Computed values

In on Ga's site next to Mn on Ga's site in wurtzite GaN [P63mc] (charge 0, spin 2, about Cs symmetry, nucleus: Ga with 4 N at 1.94 Å, 3.26 Å from the atom with the most spin, mean of 2 alike) was studied in HSE, where its ⁶⁹Ga quadrupole coupling constant equals 5.36 MHz, its quadrupole asymmetry parameter equals 0.51, its Voronoi spin population of the atom equals 0.007 electrons, its s-projected spin magnetization within the atom's PAW sphere equals 0.002 electrons, its atomic p spin population ρp (PAW sphere) equals 0.003 electrons and its integrated d spin density inside the atomic PAW sphere equals 0.002 electrons. The Ca–Ga complex (Ca_Ga–Ga_i) in monoclinic gallium oxide (charge +1, spin 1/2, on the Ga site with 6 O at a mean 2.00 Å, about C1 symmetry, nucleus: Ga with 4 O at 1.82 to 2.12 Å and 1 Ga at 2.47 Å, part of the defect and with the most spin) was studied in r2SCAN on HSE06 geometries (remark: this charge is never the stable one), where its ⁶⁹Ga quadrupole coupling constant equals -17.7 MHz and its Voronoi spin population of the atom equals 0.265 electrons.